{"compound": "K5CoSeO2", "space_group": "#123", "system": "As_Se defect, 1/4 substitution", "method": "HSE06 hybrid DFT", "net spin moment of the cell [μB]": 9, "largest spin moment on one atom [μB]": 1.869}
{"compound": "ScMnAsO", "space_group": "#129", "system": "Sc_i× defect, supercell of 32 atoms", "method": "HSE06 hybrid DFT", "remark": "doubtful", "net spin moment of the cell [μB]": 34.62}
{"compound": "Ca2CdI6", "space_group": "#12", "system": "V_Ca× defect, supercell of 27 atoms", "method": "DFT-LDA", "net spin moment of the cell [μB]": 2, "largest spin moment on one atom [μB]": 0.402}
{"compound": "BaH2At", "space_group": "#8", "system": "At_i× defect, supercell of 32 atoms", "method": "DFT (PBEsol)", "remark": "doubtful: the cell, or its vacuum, may be too small for this result", "net spin moment of the cell [μB]": 0.321, "largest spin moment on one atom [μB]": 0.084}